Computed values

[MEAM (force field)] rhombohedral CSi3 in R3m, no. 160: average volume per atom = 15.3 Å³ per atom
[LDA] monoclinic Ga2BSb3 in Cc, no. 9: average volume per atom = 23.7 Å³ per atom
[PET-OMat-S+D3(BJ) (machine-learned potential)] HfTiO4 in Pmma: average volume per atom = 12.7 Å³ per atom
[PBE] trigonal MgZn5O6 in P31m, no. 157: average volume per atom = 12.4 Å³ per atom